Computed values

With r2SCAN, we obtain for Pd<sub>4</sub>Cu<sub>5</sub>Ge in #83 a shear modulus μ of 48 GPa and a modulus of elasticity in tension of 131 GPa.